SnScO [P4/nmm, #129] | PBEsol | formation energy: -2.13 eV/atom
MgInAlO4 [Cmcm] | r2SCAN | formation energy: -2.60 eV/atom